DFT results

A S vacancy (V_S) in tetragonal Y4Si2O7S3 [No. 141] (position 4a, x/a = 0, y/b = 0.75, z/c = 0.12) was studied in DFT-HSE06 (remark: further charges may be stable), where its ε(+/2+) − E_v equals 2.98 eV, its E_c − ε(+/2+) equals 0.55 eV, its ε(0/+) − E_v equals 3.40 eV and its donor ionization energy (0/+) equals 0.13 eV.

Within DFT-HSE06, a Cl-for-O substitution (Cl_O) in rhombohedral barium arsenate [No. 166] (on the 6c site with fractional coordinates (0, 0, 0.33)) is found to have an ε(-/+) − E_v of 3.63 eV and an E_c − ε(-/+) of 2.65 eV.